1. gaseous Te(NHMe)2, name: bis(methylamido)tellurium: ωB97M-V//ωB97X-D3(BJ) Te 5p share of the orbital emptied by vertical ionization 95 %, root-mean-square radius of the orbital emptied by vertical ionization 1.6 Å
2. gaseous TeH(NEtMe), name: (ethylmethylamido)hydridotellurium: ωB97M-V//ωB97X-D3(BJ) Te 5p share of the orbital emptied by vertical ionization 96 %, root-mean-square radius of the orbital emptied by vertical ionization 1.6 Å
3. gaseous TeCl, name: tellurium monochloride: ωB97M-V//ωB97X-D3(BJ) Te 5p share of the orbital emptied by vertical ionization 88 %, Cl 3p share of the orbital emptied by vertical ionization 11 %, root-mean-square radius of the orbital emptied by vertical ionization 1.7 Å